Calculated properties

compound	symmetry	functional	result
Ag1 Gd1 O8 W2	C2/m	r2SCAN	electron density of states mass 2.8 m_e; effective density of conduction states at 300 K 1.2e+20 per cm³; distance to the next conduction band of its spin 0.18 eV; distance to the conduction bottom of the other spin 0.03 eV; hole mass 3.4 m_e; hole density of states mass 6.3 m_e
Cl6 K1 Rb1 Rh1	P312	r2SCAN+rVV10	electron density of states mass 6.6 m_e; effective density of conduction states at 300 K 4.2e+20 per cm³; distance to the next conduction band of its spin 1.80 eV; hole mass 11 m_e; hole density of states mass 10 m_e; effective density of valence states at 300 K 7.9e+20 per cm³
F7 K1 Mn2 Rb2	I4/mmm	r2SCAN+U	electron density of states mass 0.51 m_e; effective density of conduction states at 300 K 9.3e+18 per cm³; distance to the next conduction band of its spin 1.37 eV; hole mass 41 m_e; hole density of states mass 29 m_e; effective density of valence states at 300 K 3.8e+21 per cm³
Rb3 S6 Sm1 Tb2	C2/m	r2SCAN+rVV10	electron density of states mass 1.3 m_e; effective density of conduction states at 300 K 3.9e+19 per cm³; distance to the next conduction band 0.47 eV; hole mass 0.88 m_e; hole density of states mass 1.8 m_e; effective density of valence states at 300 K 5.9e+19 per cm³
Au1 Mn1 O6 Pa1	P4<sub>2</sub>nm	r2SCAN+U	electron density of states mass 3.8 m_e; effective density of conduction states at 300 K 1.9e+20 per cm³; distance to the next conduction band of its spin 0.00 eV; hole mass 1.4 m_e; hole density of states mass 4.0 m_e; effective density of valence states at 300 K 2e+20 per cm³
PbAt2	R-3m	r2SCAN+rVV10	electron density of states mass 0.26 m_e; effective density of conduction states at 300 K 3.3e+18 per cm³; distance to the next conduction band 1.19 eV; hole mass 0.68 m_e; hole density of states mass 0.70 m_e; effective density of valence states at 300 K 1.5e+19 per cm³
Cu2 Se3 Ti1	C2/m	r2SCAN	electron density of states mass 2.7 m_e; effective density of conduction states at 300 K 1.1e+20 per cm³; distance to the next conduction band 0.33 eV; hole mass 0.66 m_e; hole density of states mass 1.1 m_e; effective density of valence states at 300 K 2.7e+19 per cm³
Ag1 C2 Fe1 O6	R-3	r2SCAN+U	electron density of states mass 14 m_e; effective density of conduction states at 300 K 1.3e+21 per cm³; distance to the next conduction band of its spin 0.01 eV; hole mass 6.0 m_e; hole density of states mass 9.7 m_e; effective density of valence states at 300 K 7.6e+20 per cm³
Pb2YSbO6	C2/c	r2SCAN	electron density of states mass 0.47 m_e; effective density of conduction states at 300 K 8.2e+18 per cm³; distance to the next conduction band 0.74 eV; hole mass 1.5 m_e; hole density of states mass 3.9 m_e; effective density of valence states at 300 K 1.9e+20 per cm³
SnICl	Pnma	r2SCAN+rVV10	electron density of states mass 1.4 m_e; effective density of conduction states at 300 K 4.3e+19 per cm³; distance to the next conduction band 0.00 eV; hole mass 1.2 m_e; hole density of states mass 3.8 m_e; effective density of valence states at 300 K 1.9e+20 per cm³
Sr3PuO6	R-3	r2SCAN	electron density of states mass 16 m_e; effective density of conduction states at 300 K 1.7e+21 per cm³; distance to the next conduction band of its spin 0.00 eV; distance to the conduction bottom of the other spin 0.60 eV; hole mass 16 m_e; hole density of states mass 7.8 m_e
Ag2 K2 Pu1 Se4	C2/m	r2SCAN+rVV10	electron density of states mass 8.5 m_e; effective density of conduction states at 300 K 6.2e+20 per cm³; distance to the next conduction band of its spin 0.08 eV; hole mass 1.2 m_e; hole density of states mass 2.6 m_e; effective density of valence states at 300 K 1e+20 per cm³